Within DFT-PBE, P substituting for N (next to 6 Nb) in TaNb4CN4 in P-6m2 (1 in 16) is found to have a DOS within ~0.4 eV of E<sub>F</sub> of 0.304 states/eV per atom.
Within DFT (LDA), Ga substituting for Ge in GePbCSn in R3m (25% Ga) is found to have a DOS within ~0.4 eV of E<sub>F</sub> of 0.244 states/eV per atom.